DFT results

Within PBE+D3(BJ), InSbS₃ (C2/m) is found to have a density of 4.866 g/cm³, a mean distance to the nearest neighbour of 2.630 Å, a lattice constant a of 17.94 Å, a lattice constant b of 3.838 Å, a lattice constant c of 6.649 Å and a β of the conventional cell of 97.15 °.
Al₂GaInNAs₃ (Amm2) was studied in DFT (PBEsol), where its density equals 4.856 g/cm³, its mean distance to the nearest neighbour equals 2.246 Å, its lattice constant a equals 3.903 Å, its lattice constant b equals 7.913 Å, its lattice constant c equals 10.57 Å and its mean distance from the N site to its 4 nearest neighbours equals 2.098 Å.
Within r2SCAN meta-GGA, ZnCa₂H₆ (I4/mmm) is found to have a density of 2.786 g/cm³, a mean distance to the nearest neighbour of 1.973 Å, a lattice constant a of 3.718 Å, a lattice constant c of 13.07 Å and a mean distance from the Zn site to its 6 nearest neighbours of 1.795 Å.
TaVO5 (I4mm) was studied in DFT (PBE), where its density equals 4.293 g/cm³, its mean distance to the nearest neighbour equals 1.810 Å, its lattice constant a equals 5.124 Å, its lattice constant c equals 9.190 Å and its mean distance from the V site to its 5 nearest neighbours equals 1.803 Å.
ThWB4 (Cmmm) was studied in r2SCAN meta-GGA, where its density equals 11.18 g/cm³, its mean distance to the nearest neighbour equals 2.060 Å, its lattice constant a equals 7.510 Å, its lattice constant b equals 9.653 Å, its lattice constant c equals 3.763 Å and its mean distance from the W site to its 11 nearest neighbours equals 2.445 Å. In experiments on it, the density is 11.25 g/cm³ (X-ray density, X-ray diffraction).
GeSiN₂O (Cc) (Cc-ordered, unlike-pair fraction 71%) was studied in DFT (PBEsol), where its density equals 3.729 g/cm³ and its mean distance to the nearest neighbour equals 1.699 Å.
Within PBE+D3(BJ), BiTe (P6₃/mmc) (initially NiAs-type) is found to have a density of 8.771 g/cm³, a mean distance to the nearest neighbour of 3.217 Å, a lattice constant a of 4.122 Å, a lattice constant c of 8.662 Å and a shortest distance from Bi to another atom of 3.217 Å. As measured, BiTe (tsumoite, P-3m1) has a density of 8.16 g/cm³ (measured specific gravity).
Within DFT (PBEsol), rock-salt CsCl (Fm-3m) is found to have a density of 3.420 g/cm³, a mean distance to the nearest neighbour of 3.445 Å, a lattice constant a of 6.889 Å and a mean distance from the Cl site to its 6 nearest neighbours of 3.445 Å. As measured, it has a density of 3.23 g/cm³ (halite type, high-temperature phase) and a = 6.94 Å (β, NaCl type).
Within DFT (PBEsol), Hg5S4Se (I-4m2) is found to have a density of 7.670 g/cm³, a mean distance to the nearest neighbour of 2.563 Å, a lattice constant a of 4.206 Å, a lattice constant c of 29.62 Å and a mean distance from the Hg site to its 4 nearest neighbours of 2.573 Å.
Within DFT (PBEsol), Pb₂CdAg₅ (Pmm2) is found to have a density of 11.05 g/cm³, a mean distance to the nearest neighbour of 2.909 Å, a lattice constant a of 4.764 Å, a lattice constant b of 6.094 Å, a lattice constant c of 5.518 Å and a mean distance from the Pb site to its 12 nearest neighbours of 3.092 Å.
BiBa₄Sb (Cmmm) was studied in DFT (PBE), where its density equals 5.355 g/cm³, its mean distance to the nearest neighbour equals 3.603 Å, its lattice constant a equals 7.549 Å, its lattice constant b equals 19.16 Å and its lattice constant c equals 7.549 Å.
BiLiSe₂ (P4mm) was studied in DFT-LDA, where its density equals 6.595 g/cm³, its mean distance to the nearest neighbour equals 2.666 Å, its lattice constant a equals 4.059 Å, its lattice constant c equals 5.714 Å and its mean distance from the Bi site to its 4 nearest neighbours equals 2.830 Å.